Computed values

MoSe₄Tl₂ in #157 by r²SCAN → net spin moment 0.00 μB per atom
C₃Nb₃Pd₄ in #129 by r²SCAN → net spin moment 0.00 μB per atom